{"formula": "TaNbW10", "sg": "P-1", "xc": "rVV10", "remark": "doubtful: it includes the strain energy of another functional's geometry", "energy of mixing from TaW5 and NbW5 in the C2/m structure [meV/atom]": 0.187}